Simulation summary

Within r2SCAN, Ti8C2N (C2/m) is found to have a net magnetic moment of 0.0 μB per atom.